Calculated properties

crystal & system & method & Hirshfeld spin population on each carbonyl ligand & Hirshfeld spin population on the nitrosyl ligand \\
\hline
gaseous CrCp(CO)2(NO)⁻ & doublet, anion of: dicarbonyl(cyclopentadienyl)(nitrosyl)chromium & ωB97X-D3(BJ) & 0.00 & 1.18 \\